Simulation summary

CHf$_{2}$N(0 1 0) (Pmmn, #59), 6.9 Å thick by PBEsol => work function 2.97 eV
tin silicide SnSi$_{3}$ (R3m, #160), neutral silicon-site vacancy (next to 3 Si and 1 Sn), 28-atom simulation cell, Sn-rich chemical potentials by PBE (remark: doubtful: it includes the strain energy of another functional's geometry) => formation energy 1.22 eV